Calculated properties

1. TlRuO<sub>3</sub> in R-3: r²SCAN calculated density 7.00 g/cm³, cohesive energy (E<sub>coh</sub>) 4.43 eV per atom
2. AuI in P4<sub>2</sub>/ncm: r²SCANh calculated VBM–CBM gap 2.73 eV
3. Lu4FeSbO10 in Pm: r²SCAN+U bulk modulus B 168 GPa
4. CuFe2GeC2O4F12 in C2/m: r²SCAN+rVV10 formation energy per atom -2.16 eV per atom
5. 2H-AgAlO<sub>2</sub>: DD-r²SCANH with spin-orbit coupling minimum direct energy gap less the fundamental gap with the dielectric-dependent hybrid DD-r²SCANH 1.22 eV
6. YMnInO<sub>5</sub> in C2/m: r²SCAN+U calculated density 5.68 g/cm³, energy relative to competing phases 67 meV per atom
7. Sr<sub>2</sub>CoTeSe<sub>5</sub> in P2<sub>1</sub>: r²SCAN formation energy per atom -1.11 eV per atom
8. ScW<sub>2</sub>N<sub>5</sub> in C2/c: r²SCAN calculated smallest valence-to-conduction band separation at the same k-point 0.90 eV
9. GaMoO4 in C2/m: r²SCAN modulus of rigidity 121 GPa, Young modulus 310 GPa
10. ZrMn<sub>2</sub>Ir<sub>3</sub> in P-3m1: r²SCAN bulk modulus B 193 GPa
11. Sc<sub>2</sub>Hf<sub>2</sub>Fe<sub>5</sub>Co<sub>3</sub> in P-6m2: r²SCAN magnetisation μ_0M computed with the r²SCAN functional 0.88 T
12. CuCdSi<sub>3</sub>As<sub>5</sub> in Fdd2: r²SCAN+rVV10 net magnetization 0.00 μB/atom
13. Cu<sub>2</sub>Hg<sub>2</sub>SiSe<sub>5</sub> in P2<sub>1</sub>2<sub>1</sub>2, no spin: r²SCAN+rVV10 calculated density 6.78 g/cm³, cohesive energy (E<sub>coh</sub>) 3.12 eV per atom
14. Sr3Co2O5Br2 in Ccce: r²SCAN+U+rVV10 atomic volume 16.5 Å3/atom
15. V3AlBi in Pm: r²SCAN+rVV10 net magnetization 0.00 μB/atom
16. HfTi<sub>2</sub>O<sub>6</sub> in C2/m, (11-2) face: r²SCAN (remark: perhaps lowered by a distortion) γ<sub>surf</sub> 1.01 J/m²
17. CuGaCrO<sub>4</sub> in C2/c: r²SCAN+U bulk modulus B 187 GPa
18. Sr<sub>2</sub>Nb<sub>2</sub>O<sub>5</sub> in Cmcm: r²SCAN net magnetization 0.00 μB/atom
19. CaC<sub>2</sub> in P-1, (1-11) face: r²SCAN γ<sub>surf</sub> 0.63 J/m²
20. AuInMoS4 in P21/c: r²SCAN+rVV10 formation energy per atom -0.66 eV per atom
21. Al<sub>2</sub>MoO<sub>6</sub> in Pbcm: r²SCAN calculated density 2.95 g/cm³, energy relative to competing phases 102 meV per atom, cohesive energy (E<sub>coh</sub>) 5.99 eV per atom
22. SrCaFe<sub>3</sub>RuSi<sub>4</sub> in P4/nmm, double counting: fixed, bands: r2scan, kelvin: 600: r²SCAN+DMFT at 600 K with a fixed double counting, paramagnetic DMFT gap in the paramagnetic phase 0.0 eV, mass renormalisation factor within DMFT 1.35, linear specific-heat coefficient γ (DMFT, per f.u.) 18.5 mJ/(mol K²), largest long-lived local moment along one axis in paramagnetic DMFT 0.31 μB, maximum instantaneous local moment along a single axis (DMFT) 1.66 μB
23. LiMoO<sub>2</sub> in I4<sub>1</sub>/amd: r²SCAN+U calculated density 5.65 g/cm³, energy relative to competing phases -37 meV per atom
24. K<sub>2</sub>Cu<sub>2</sub>TiTe<sub>4</sub> in P4<sub>2</sub>/mcm, (001) face: r²SCAN (remark: may be polar) γ<sub>surf</sub> 0.64 J/m²